Calculated properties

Q: What does r2SCAN meta-GGA give for the (11-22) surface of hexagonal NbB₂?
A: The specific surface energy is 2.1 J/m^2.

Q: What does r2SCAN+rVV10 give for the (221) surface of BaPb3 (Pm-3m)?
A: The specific surface energy is 0.6 J/m^2.

Q: What does GGA-PBE give for the (111) surface of LiPt₂ (#227) (another cut)?
A: The specific surface energy is 1.2 J/m^2.

Task: estimate the r2SCAN+rVV10 result for the (001) surface of Yb2HfZrSb2 (P-4m2).
Answer: specific surface energy 0.7 J/m^2